DFT results

DFT-r2SCAN predicts that MgGa2 [Cmcm] has a net spin moment of 0.0 μ_B/atom.
DFT-r2SCAN gives Na2S (sodium sulfide) [P-62m, #189] a net spin moment of 0.0 μ_B/atom.
r2SCAN+rVV10 gives Sn2In2Cd [P-3m1, #164] a net spin moment of 0.0 μ_B/atom.
DFT-r2SCAN gives Hf2Ba3SbO9 [P3m1, #156] a net spin moment of 0.0 μ_B/atom.
r2SCAN+D4 predicts that zavaritskite (BiOF) [P4/nmm] has a net spin moment of 0.0 μ_B/atom.
DFT-HSE06 gives RhIrBeB2 [P4/nmm] a net spin moment of 0.0 μ_B/atom.
DFT-r2SCAN predicts that Co2FeP6 [Pnnm, #58] has a net spin moment of 0.0 μ_B/atom.
DFT-r2SCAN predicts that Mo2P3 [P-6m2, #187] has a net spin moment of 0.0 μ_B/atom.
DFT-r2SCAN predicts that Th2BeAl2Ge [Imm2] has a net spin moment of 0.0 μ_B/atom.
r2SCAN+rVV10 predicts that Cd2GeSe4 [I-42m] has a net spin moment of 0.0 μ_B/atom.
DFT-r2SCAN gives ScYAs2 [P4/mmm, #123] a net spin moment of 0.0 μ_B/atom.
DFT-HSE06 gives AgRb2AsCl6 [Fm-3m, #225] a net spin moment of 0.0 μ_B/atom.